Calculated properties

With LDA, we obtain for Au2CsSc3Te6(110) surface (space group C2/m) (t_film = 8.0 Å) an average distance from each atom to its closest neighbor of 2.781 Å, a slab thickness between the outermost nuclei of 8.227 Å and a shortest interatomic distance d_min of 2.576 Å.
With PBE, we obtain for the (0001) surface of Ni2In3 (space group P-3m1) (5.4 Å film) an average distance from each atom to its closest neighbor of 2.699 Å, a slab thickness between the outermost nuclei of 3.794 Å and a shortest interatomic distance d_min of 2.687 Å.